Computed values

Within ωB97M-V//r²SCAN+rVV10, the reaction Zr* + iPrOH(g) → Zr(OiPr)* + H* (on O) at a top Zr atom (originally bonded to 6 O) on bare monoclinic ZrO2(-111) (1.33 nm² cell) (remark: not checked against measurements) is found to have a reaction energy for uptake of the ligand of -2.02 eV. The reaction Hf* + F* + CH3OH(g) → Hf(OCH3)* + HF(g) at a top Hf atom (originally bonded to already come out onto the surface, 6.3 Å from its site, and has 6 F) on F-covered monoclinic HfO2(-111), 18.3 F atoms/nm² (for a reconstructed variant of the surface, lateral cell area 1.31 nm²) was studied in RPBE//r²SCAN+rVV10 (remark: not checked against measurements; includes a rearrangement of the surface; the surface has many rebuilt forms, and lower ones may exist; the surface is metastable, as it has a lower form), where its reaction energy for uptake of the ligand equals 1.44 eV. The reaction Zr(tfac)* + Htfac(g) → Zr(tfac)2* + H* (on O) (tfac = trifluoroacetylacetonate) at a top Zr atom (originally bonded to 6 O) on bare (-111) surface of monoclinic ZrO2 (lateral cell area of 1.33 nm²) was studied in ωB97M-V//r²SCAN+rVV10 (remark: not checked against measurements; a state may be metastable; crowded by its periodic images), where its reaction energy for uptake of the ligand equals -2.30 eV. The reaction Ga(acac)2* + F* + Sn(acac)2(g) → Ga(acac)3* + SnF(acac)(g) at a top Ga atom (originally bonded to 5 F) on GaF3(01-12) at its fivefold site (lateral cell area of 2.01 nm²) was studied in HSE06-D3(BJ)//r²SCAN+rVV10 (remark: not checked against measurements; a state may be metastable), where its reaction energy for uptake of the ligand equals 0.84 eV. The reaction Cu(acac)* + Hacac(g) → Cu(acac)2* + H* (on O) at a top Cu atom (originally bonded to 3 O) on clean CuO(111) (lateral cell area of 1.39 nm²) was studied in rev-vdW-DF2//r²SCAN+rVV10 (remark: not checked against measurements; a state may be metastable; crowded by its periodic images; its electronic state is in doubt; r2SCAN+rVV10 distorts this crystal's cell), where its reaction energy for uptake of the ligand equals -0.58 eV. Within ωB97M-V//r²SCAN+rVV10, the reaction InH2* + F* + H2(g) → InH3* + HF(g) at a top In atom (originally bonded to 3 O and 3 F) on fluorinated bixbyite In2O3(111) with 3.4 F/nm² (lateral cell area of 1.78 nm²) (remark: not checked against measurements; a state may be metastable) is found to have a reaction energy for uptake of the ligand of 1.58 eV. Within ωB97M-V//r²SCAN+rVV10, the reaction SnH2* + F* + SiH4(g) → SnH3* + SiH3F(g) at a top Sn atom (originally bonded to 5 O and 1 F) on fluorinated rutile SnO2(110) surface with F coverage of 9.3 nm⁻² (lateral cell area of 1.29 nm²) (remark: not checked against measurements; a state may be metastable; sensitive to the slab's thickness) is found to have a reaction energy for uptake of the ligand of 0.92 eV. The reaction Al* + TMEDA(g) → Al(TMEDA)* (TMEDA = tetramethylethylenediamine) at a top Al atom (originally bonded to 3 F and 3 O) on fluorinated α-Al2O3(0001), θ(F) = 10.2 nm⁻² (for a reconstructed variant of the surface, lateral cell area 1.37 nm²) was studied in ωB97M-V//r²SCAN+rVV10 (remark: not checked against measurements; the starting site has a lower form; the surface has many rebuilt forms, and lower ones may exist), where its reaction energy for uptake of the ligand equals -2.68 eV. Within rev-vdW-DF2//r²SCAN+rVV10, the reaction Ru(CO)3* + CO(g) → Ru(CO)4* at the added Ru atom (originally bonded to 3 Ru) on Ru(0001) surface with an adatom (lateral cell area of 1.57 nm²) (remark: not checked against measurements; a state may be metastable; its electronic state is in doubt) is found to have a reaction energy for uptake of the ligand of -1.67 eV. The reaction Ti(CF3COO)* + CF3COOH(g) → Ti(CF3COO)2* + H* (on O) at a top Ti atom (originally bonded to 5 O) on adsorbate-free rutile-type TiO2(110) (lateral cell area of 1.15 nm²) was studied in RPBE//r²SCAN+rVV10 (remark: not checked against measurements; a state may be metastable; sensitive to the slab's thickness), where its reaction energy for uptake of the ligand equals 0.44 eV. The reaction GaBr2* + F* + SiBr4(g) → GaBr3* + SiFBr3(g) at a top Ga atom (originally bonded to 3 F and 2 O) on fluorinated β-Ga2O3(010) with 11.6 F/nm² (lateral cell area of 1.37 nm²) was studied in RPBE//r²SCAN+rVV10 (remark: not checked against measurements; a state may be metastable; the surface is metastable, as it has a lower form), where its reaction energy for uptake of the ligand equals -0.89 eV. The reaction HfBr* + F* + HBr(g) → HfBr2* + HF(g) at the added Hf atom (originally bonded to 6 F) on HfF4(100) with one added HfF4 unit (1.52 nm² cell) was studied in ωB97M-V//r²SCAN+rVV10 (remark: not checked against measurements), where its reaction energy for uptake of the ligand equals 0.27 eV.